First-principles data

crystal  system  functional  remark  result
H interstitial near the SiO2/GaN(1-100) interface  5.7 Å into the GaN from interface 1, bonded to 1 Ga + 1 N at charge +1, bonded to 3 Ga at charge -1  HISS  one site in one model; the same calculation in HSE06 missed its lab check  +1/-1 CTL relative to the GaN VBM 3.22 eV
near-interfacial oxygen vacancy in the Al2O3/GaN(0001) system  2.9 Å into the amorphous Al2O3 from interface 2, the N face, (000-1), of GaN against Al2O3, at a site bonded to 3 Al  hybrid DFT (HSE06)  one site in one model; a metastable level; includes a wider rearrangement of the stack; a lower structure may be missing; this method missed its lab check  +2/+1 CTL relative to the GaN VBM 2.02 eV; thermodynamic transition level (+2/+1), energy below the conduction band edge of GaN 1.19 eV; thermodynamic charge-state transition energy (+2/+1) measured from the valence band top of amorphous Al2O3 3.15 eV; depth of the (+2/+1) defect level below the conduction band edge of amorphous Al2O3 2.28 eV
an N vacancy near the interface of Si3N4 on the polar faces of GaN  5.5 Å into the amorphous Si3N4 from interface 1, the Ga face, (0001), of GaN against Si3N4, at a site bonded to 3 Si  hybrid DFT (HSE06)  one site in one model; includes a wider rearrangement of the stack; the defect moves or rebonds away from this site; not converged with the cell's size; this method missed its lab check  +1/-1 CTL relative to the GaN VBM 2.40 eV; thermodynamic transition level (+1/-1), energy below the conduction band edge of GaN 0.81 eV; thermodynamic charge-state transition energy (+1/-1) measured from the valence band top of amorphous Si3N4 2.02 eV; depth of the (+1/-1) defect level below the conduction band edge of amorphous Si3N4 2.42 eV
H interstitial near the interface of pseudomorphic Al0.25Ga0.75N with GaN(0001)  2.5 Å into the GaN from interface 2, the N face, (000-1), of GaN against Al0.25Ga0.75N, bonded to 1 N at charge +1, bonded to 3 Ga at charge -1  HISS  one site in one model; one charge is only metastable; the same calculation in HSE06 missed its lab check  +1/0 CTL relative to the GaN VBM 4.29 eV